the reaction Ru(C6H6)* + O* → Ru(cyclo[CCHCHCHCHCH])* + OH* on Ru(0001)
functional: r2SCAN+rVV10//rev-vdW-DF2
remark: the same calculation in rev-vdW-DF2 missed its lab check
activation barrier from the separately adsorbed reactants: 1.92 eV

reaction MoH2Cp2* + H* → MoHCp2* + H2* on Mo(110) precovered with 4.6 H per nm², in-plane cell area 1.75 nm²
functional: optB88-vdW//rev-vdW-DF2
remark: the same calculation in rev-vdW-DF2 missed its lab check on clean surfaces' barriers; only an estimate, as no saddle converged
activation barrier from the separately adsorbed reactants: 2.27 eV